Crystal; System; Theory; Remark; Result
the aqueous cleavage of the Si-N bond of Si(NHSiH3)3-NH2 (a cluster model of silicon nitride) by HF with acetic acid; 3 further explicit waters, etchant at 1 mol/L, its parts already together, associative path; r²SCAN-D4/SMD//B3LYP-D4; this method missed its lab check; "relative Gibbs energy of the pre-reactive complex (25 °C, separated reactants as zero) -16.7 kJ/mol; first transition-state free energy referenced to the reactants at infinite separation (silicon–fluorine bond formation, 25 °C) 7.0 kJ/mol; relative Gibbs energy of the intermediate adduct (25 °C, separated reactants taken as zero) -48.9 kJ/mol; G(TS2) − G(separated reactants) for the Si–N bond-breaking step at 25 °C -18.2 kJ/mol; Gibbs free energy change from the separated reactants to the product complex at 25 °C -74.1 kJ/mol"
the aqueous cleavage of the Si-N bond of Si(OH)3-NHSiH3 (a cluster model of silicon nitride) by HF with H3O⁺; 3 further explicit waters, etchant at 1 mol/L, its parts already together, associative path; PBE0-D3(BJ)/SMD//B3LYP-D4; this method missed its lab check; "relative Gibbs energy of the pre-reactive complex (25 °C, separated reactants as zero) 9.1 kJ/mol; Gibbs energy of activation for TS1 measured from the separated reactants (Si-F formation and H transfer, 25 °C) 31.7 kJ/mol; relative Gibbs energy of the intermediate adduct (25 °C, separated reactants taken as zero) -15.1 kJ/mol; G(TS2) − G(separated reactants) for the Si–N bond-breaking step at 25 °C 0.4 kJ/mol; Gibbs free energy change from the separated reactants to the product complex at 25 °C -60.0 kJ/mol"
the aqueous cleavage of the Si-O bond of Si(CH3)3-OSi(OH)3 (a cluster model of a silylated oxide or low-k film) by water (helped by NH3); 3 further explicit waters, etchant at 1 mol/L, direct path with no adduct; r²SCAN-D4/SMD//B3LYP-D4; this method missed its lab check; "relative Gibbs energy of the pre-reactive complex (25 °C, separated reactants as zero) 1.7 kJ/mol; Gibbs energy of the transition state relative to the separated reactants (Si-O forms, Si-O breaks and H transfer, 25 °C) 82.2 kJ/mol; Gibbs free energy change from the separated reactants to the product complex at 25 °C 11.8 kJ/mol"
HF-induced Si-Si cleavage of the SiGeSn model cluster Si(SiH3)(SnH3)(OH)-SiH3 in water; 3 further explicit waters, etchant at 1 mol/L, associative path; LC-ωPBE-D3(BJ)/SMD//B3LYP-D4; this method missed its lab check; "relative Gibbs energy of the pre-reactive complex (25 °C, separated reactants as zero) 22.0 kJ/mol; Gibbs free energy of the first transition state (Si-F bond formation and 2 H transfers) relative to the separated reactants at 25 °C 63.4 kJ/mol; relative Gibbs energy of the intermediate adduct (25 °C, separated reactants taken as zero) 59.0 kJ/mol; Gibbs free energy change from the separated reactants to the product complex at 25 °C -67.6 kJ/mol"
HF-induced Si–Si bond scission in the silicon model cluster Si(SiH3)2(OH)–SiH3 in the aqueous phase; 2 further explicit waters, etchant at 1 mol/L, associative path; r²SCAN-D4/SMD//B3LYP-D4; this method missed its lab check; "relative Gibbs energy of the pre-reactive complex (25 °C, separated reactants as zero) 14.8 kJ/mol; Gibbs free energy of the first transition state (Si-F bond formation and 2 H transfers) relative to the separated reactants at 25 °C 59.7 kJ/mol; relative Gibbs energy of the intermediate adduct (25 °C, separated reactants taken as zero) 58.1 kJ/mol; G(TS2) − G(separated reactants) for Si–Si breaking with 2 H transfers at 25 °C 102.8 kJ/mol; Gibbs free energy change from the separated reactants to the product complex at 25 °C -77.1 kJ/mol"
Sn–O bond cleavage by F⁻ in the tin silicate cluster model Sn(OH)3-OSi(OH)3 in aqueous solution; 3 further explicit waters, etchant at 1 mol/L, a path on which the metal first binds the new group; ωB97M-V/SMD//B3LYP-D4; "this method missed its lab check; includes the metal's uptake of water; the metal may hold too few waters; forms with a further bridge, which can be much lower, were left out"; "relative Gibbs energy of the pre-reactive complex (25 °C, separated reactants as zero) -27.8 kJ/mol; first transition-state free energy referenced to the reactants at infinite separation (tin–fluorine bond formation, 25 °C) -12.4 kJ/mol; relative Gibbs energy of intermediate 1 (bond intact, new group other than H2O on the metal center, 25 °C, separated reactants = 0) -67.8 kJ/mol; Gibbs free energy change from the isolated reactants to the second transition state (involving 2 H transfers) at 25 °C -33.8 kJ/mol; second-intermediate free energy referenced to the free reactants (bond not yet broken, entering group other than water bonded to the metal, 25 °C) -49.7 kJ/mol; Gibbs energy ΔG of the Sn–O bond-breaking transition state TS3 at 25 °C referenced to infinitely separated reactants -32.1 kJ/mol"
the aqueous cleavage of the Si-C bond of Si(OSiH3)3-CH3 (a cluster model of a low-k organosilicate) by HF; 3 further explicit waters, etchant at 1 mol/L, direct path with no adduct; LC-ωPBE-D3(BJ)/SMD//B3LYP-D4; this method missed its lab check; "relative Gibbs energy of the pre-reactive complex (25 °C, separated reactants as zero) 30.8 kJ/mol; Gibbs energy of the transition state relative to the separated reactants (Si-F forms, Si-C breaks and 4 H transfers, 25 °C) 178.4 kJ/mol; Gibbs free energy change from the separated reactants to the product complex at 25 °C -62.1 kJ/mol"
etch reaction in which HF in water breaks the Zn-O bond of Zn(OH)(H2O)2-OSn(OH)3 (a cluster mimicking IGZO, ITO or another oxide of In, Ga, Zn or Sn); 3 further explicit waters, etchant at 1 mol/L, a path on which the metal first binds the new group; PBE0-D3(BJ)/SMD//B3LYP-D4; "this method missed its lab check; includes the metal's uptake of water; the metal may hold too few waters; forms with a further bridge, which can be much lower, were left out"; "relative Gibbs energy of the pre-reactive complex (25 °C, separated reactants as zero) -92.3 kJ/mol; first transition-state free energy referenced to the reactants at infinite separation (zinc–fluorine bond formation, 25 °C) -71.8 kJ/mol; G(intermediate) − G(separated reactants) at 25 °C (bond intact, new non-aqua ligand on the metal) -98.2 kJ/mol; G(TS2) − G(separated reactants) for the Zn–O bond-breaking step at 25 °C -56.8 kJ/mol; Gibbs free energy change from the separated reactants to the product complex at 25 °C -84.1 kJ/mol"
aqueous cleavage of the Hf-O bond of Hf(OH)3-OAl(OH)2(H2O) (a cluster model of doped or mixed HfO2) by HF; 3 further explicit waters, etchant at 1 mol/L, a path on which the metal first binds the new group; ωB97M-V/SMD//B3LYP-D4; "this method missed its lab check; includes the metal's uptake of water; the metal may hold too few waters; forms with a further bridge, which can be much lower, were left out"; "relative Gibbs energy of the pre-reactive complex (25 °C, separated reactants as zero) -82.7 kJ/mol; first transition-state free energy referenced to the reactants at infinite separation (hafnium–fluorine bond formation, 25 °C) -43.6 kJ/mol; G(intermediate) − G(separated reactants) at 25 °C (bond intact, new non-aqua ligand on the metal) -121.5 kJ/mol; G(TS2) − G(separated reactants) for the Hf–O bond-breaking step at 25 °C -69.7 kJ/mol; Gibbs free energy change from the separated reactants to the product complex at 25 °C -114.9 kJ/mol"
Si–O bond cleavage by H2SO4 in the low-k organosilicate cluster model Si(CH3)3-OSiH3 in aqueous solution; 3 further explicit waters, etchant at 1 mol/L, its parts already together, direct path with no adduct; LC-ωPBE-D3(BJ)/SMD//B3LYP-D4; this method missed its lab check; "relative Gibbs energy of the pre-reactive complex (25 °C, separated reactants as zero) 20.6 kJ/mol; free-energy barrier from the separated reactants for forming one Si–O bond and cleaving another Si–O bond with 2 hydrogen transfers at 25 °C 92.8 kJ/mol; Gibbs free energy change from the separated reactants to the product complex at 25 °C 22.8 kJ/mol"
Si–O bond cleavage in Si(OH)2F-OSiH3 (a cluster model of SiO2) by OH⁻ in aqueous solution; 2 further explicit waters, etchant at 1 mol/L, associative path; DLPNO-CCSD(T)/CBS//B3LYP-D4 plus ωB97M-V/SMD solvation; this method missed its lab check; "relative Gibbs energy of the pre-reactive complex (25 °C, separated reactants as zero) -36.3 kJ/mol; first transition-state free energy referenced to the reactants at infinite separation (silicon–oxygen bond formation, 25 °C) 25.4 kJ/mol; relative Gibbs energy of the intermediate adduct (25 °C, separated reactants taken as zero) -38.2 kJ/mol; G(TS2) − G(separated reactants) for the Si–O bond-breaking step at 25 °C -5.2 kJ/mol; Gibbs free energy change from the separated reactants to the product complex at 25 °C -30.1 kJ/mol"
H2O2-induced oxidation in water of the Si–Ge linkage in a SiH(OH)2–GeH3 cluster representing SiGe; 3 further explicit waters, etchant at 1 mol/L, multistep oxidation; r²SCAN-D4/SMD//B3LYP-D4; this method missed its lab check; "relative Gibbs energy of the pre-reactive complex (25 °C, separated reactants as zero) 15.3 kJ/mol; Gibbs energy change from the separated reactants to the first intermediate (adduct) at 25 °C 61.9 kJ/mol; ΔG(IM2) relative to isolated reactants (adduct, T = 25 °C) 43.1 kJ/mol; Gibbs energy of the third transition state relative to the separated reactants (Ge-O forms, Si-Ge breaks, O-O breaks and H transfer, 25 °C) 39.7 kJ/mol; Gibbs free energy change from the separated reactants to the product complex at 25 °C -457.5 kJ/mol"
Si-O bond-breaking step in wet etching of low-k OSG (modeled by the Si(CH3)2(OH)-OSi(OH)3 cluster) by aqueous F⁻; 3 further explicit waters, etchant at 1 mol/L, direct path with no adduct; ωB97M-V/C-PCM//B3LYP-D4; this method missed its lab check; "relative Gibbs energy of the pre-reactive complex (25 °C, separated reactants as zero) -4.5 kJ/mol; Gibbs free energy of the transition state (Si–F formation, Si–O cleavage) relative to the separated reactants at 25 °C 100.7 kJ/mol; Gibbs free energy change from the separated reactants to the product complex at 25 °C 24.9 kJ/mol"
aqueous cleavage of the Si-O bond of Si(OSiH3)(OH)2-OSiH3 (a cluster model of SiO2) by water (helped by NH4⁺); 3 further explicit waters, etchant at 1 mol/L, associative path; ωB97M-V/SMD//B3LYP-D4; this method missed its lab check; "relative Gibbs energy of the pre-reactive complex (25 °C, separated reactants as zero) 19.2 kJ/mol; Gibbs energy change from the separated reactants to the first intermediate (adduct) at 25 °C 65.1 kJ/mol; ΔG‡(TS2, H transfer) measured from the separated reactants at 25 °C 92.7 kJ/mol; ΔG(IM2) relative to isolated reactants (adduct, T = 25 °C) 91.1 kJ/mol; Gibbs free energy of the third intermediate (adduct) relative to the separated reactants at 25 °C 75.1 kJ/mol; ΔG_TS4 relative to the sum of the isolated reactants (Si-O scission, T = 25 °C) 78.0 kJ/mol"
aqueous-phase reaction of F⁻ with Si(OH)3-SiH3 (Si cluster model) that breaks the Si-Si bond; 6 further explicit waters, etchant at 1 mol/L, associative path; LC-ωPBE-D3(BJ)/SMD//B3LYP-D4; this method missed its lab check; "relative Gibbs energy of the pre-reactive complex (25 °C, separated reactants as zero) 4.7 kJ/mol; first transition-state free energy referenced to the reactants at infinite separation (silicon–fluorine bond formation, 25 °C) 34.2 kJ/mol; Gibbs energy change from the separated reactants to the first intermediate (adduct) at 25 °C 27.8 kJ/mol; Gibbs free energy ΔG at 25 °C of the second transition state, in which the Si–Si bond breaks, referenced to infinitely separated reactants 60.9 kJ/mol; Gibbs energy of the 2nd intermediate with respect to the infinitely separated reactants at 25 °C (bond ruptured, new group attached to the centre) 35.7 kJ/mol; Gibbs free energy change at 25 °C from the isolated reactants to the third transition state (transfer of hydrogen) 33.0 kJ/mol"
the aqueous cleavage of the Si-O bond of Si(OSiH3)F2-OSiH3 (a cluster model of SiO2) by HF; 3 further explicit waters, etchant at 1 mol/L, associative path; ωB97M-V/C-PCM//B3LYP-D4; this method missed its lab check; "relative Gibbs energy of the pre-reactive complex (25 °C, separated reactants as zero) 32.8 kJ/mol; Gibbs free energy of the first transition state (Si-F bond formation and 2 H transfers) relative to the separated reactants at 25 °C 49.2 kJ/mol; Gibbs energy change from the separated reactants to the first intermediate (adduct) at 25 °C 32.3 kJ/mol; ΔG(IM2) relative to isolated reactants (adduct, T = 25 °C) 40.9 kJ/mol; Gibbs energy ΔG of the Si–O bond-breaking transition state TS3 at 25 °C referenced to infinitely separated reactants 46.6 kJ/mol; Gibbs free energy change from the separated reactants to the product complex at 25 °C 39.7 kJ/mol"